First-principles data

We ran DFT-r2SCAN on the complex formed by carbon substituting for oxygen and fluorine substituting for oxygen (CO–FO) in sapphire (aluminium oxide) (most stable geometry for each charge state) (remark: the supercell may bias an open shell's anisotropy; not checked against measurements) and found that its dE_f/dε for biaxial strain in the (001) plane, tension positive, q = 0 is -177 meV/%, its strain sensitivity of the defect formation energy under [100] uniaxial tensile stress, signed minimum over orientations (q = 0) is -73 meV/% and its strain derivative of the defect formation energy for uniaxial stress along [100] (tensile strain positive), charge state 0, maximum over defect orientations is -49 meV/%.
We ran DFT-r2SCAN on C on O's site next to La on Zr's site in HfZrO4 in Pc (an ordered alloy, in its lowest form at each charge) (remark: the supercell may bias an open shell's anisotropy; not checked against measurements) and found that its dE_f/dε for biaxial strain in the (001) plane, tension positive, q = 0 is -232 meV/% and its ∂E<sub>form</sub>/∂ε for [100] uniaxial loading with free lateral relaxation, tensile strain positive, charge 0 is -91 meV/%.
We ran DD-r²SCAN on the complex formed by hafnium substituting for silicon and nitrogen substituting for oxygen (HfSi–NO) in quartz (silicon dioxide) in P3<sub>2</sub>21 (most stable geometry for each charge state) (remark: the pair may not be bound; the supercell may bias an open shell's anisotropy; not checked against measurements) and found that its dE_f/dε for biaxial strain in the (001) plane, tension positive, q = 0 is -112 meV/%, its strain sensitivity of the defect formation energy under [100] uniaxial tensile stress, signed minimum over orientations (q = 0) is -89 meV/% and its strain derivative of the defect formation energy for uniaxial stress along [100] (tensile strain positive), charge state 0, maximum over defect orientations is 20 meV/%.
When vanadium substituting for hafnium in hafnium orthosilicate in I4<sub>1</sub>/amd (most stable geometry for each charge state) is calculated with DFT-r2SCAN (remark: the supercell may bias an open shell's anisotropy; not checked against measurements), the change in formation energy per unit tensile biaxial strain in the (001) plane for charge state -2 with the Fermi level at the valence band maximum is -37 meV/%, the minimum ∂E<sub>form</sub>/∂ε over orientations, uniaxial tension along [100] with lateral relaxation, charge state -2, Fermi level at E<sub>v</sub> is -26 meV/% and the upper limit over orientations of the formation energy vs. tensile strain slope, uniaxial stress along [100], charge -2, Fermi energy at the valence band edge is -10 meV/%.